Calculated properties

According to RPBE, the (0001) facet of hexagonal Mn5Si3 (No. 193) has a DFT-RPBE adsorption energy E_ad of molecularly adsorbed NH3 of -0.84 eV.
At the RPBE level, the (101) surface of HfCu6Ga6 (Immm) shows a DFT-RPBE adsorption energy E_ad of molecularly adsorbed NH3 of -0.93 eV.
According to RPBE, the (021) facet of orthorhombic ThGeO (No. 63) has a DFT-RPBE adsorption energy E_ad of molecularly adsorbed NH3 of -0.69 eV.
At the RPBE level, the (010) facet of orthorhombic ZrNb2C3 (zirconium niobium carbide) (No. 71) shows a DFT-RPBE adsorption energy E_ad of molecularly adsorbed NH3 of -0.52 eV.